Calculations on In1 N1 Sc2 in P6₃/mmc, #194 with G0W0@r2SCAN yield a G0W0 quasiparticle lifetime of electrons 2 eV above the Fermi level of 4.4 fs, a G0W0 electron inelastic mean free path at 2 eV of 1.8 nm, a G0W0 electron inelastic mean free path at 5 eV of 0.3 nm, a hot-hole lifetime at 2 eV (G0W0) of 3.7 fs and an inelastic scattering length of holes at 2 eV in the G0W0 approximation of 2.3 nm.

With G0W0@r2SCAN, we obtain for As2 Rb5 Sb2 in C2/m, #12 a G0W0 quasiparticle lifetime of electrons 2 eV above the Fermi level of 3.12 fs, a G0W0 electron inelastic mean free path at 2 eV of 1.0 nm, a G0W0 electron inelastic mean free path at 5 eV of 0.5 nm, a hot-hole lifetime at 2 eV (G0W0) of 1.2 fs and an inelastic scattering length of holes at 2 eV in the G0W0 approximation of 0.2 nm.

Calculations on Mg1 Pt1 Sr1 in Pnma, #62 with G0W0@r2SCAN yield a G0W0 quasiparticle lifetime of electrons 2 eV above the Fermi level of 4.5 fs, a G0W0 electron inelastic mean free path at 2 eV of 1.6 nm, a G0W0 electron inelastic mean free path at 5 eV of 0.5 nm, a hot-hole lifetime at 2 eV (G0W0) of 9.4 fs and an inelastic scattering length of holes at 2 eV in the G0W0 approximation of 2.3 nm.

Calculations on Cd3 Ti4 in I4/mmm, #139 with G0W0@r2SCAN yield a G0W0 quasiparticle lifetime of electrons 2 eV above the Fermi level of 3.7 fs, a G0W0 electron inelastic mean free path at 2 eV of 1.0 nm, a G0W0 electron inelastic mean free path at 5 eV of 0.7 nm, a hot-hole lifetime at 2 eV (G0W0) of 3.7 fs and an inelastic scattering length of holes at 2 eV in the G0W0 approximation of 1.4 nm.

With G0W0@r2SCAN, we obtain for N4 Y1 Zr4 in I4/m, #87 a G0W0 quasiparticle lifetime of electrons 2 eV above the Fermi level of 7.6 fs, a G0W0 electron inelastic mean free path at 2 eV of 3.5 nm, a G0W0 electron inelastic mean free path at 5 eV of 0.6 nm, a hot-hole lifetime at 2 eV (G0W0) of 4.3 fs and an inelastic scattering length of holes at 2 eV in the G0W0 approximation of 1.5 nm.